Computed values

Crystal  Space group  Method  Excess of the least direct gap over the band gap by DD-r2SCANH [eV]
chalcopyrite CdSnP2  I-42d  DD-r2SCANH with spin-orbit coupling  0.00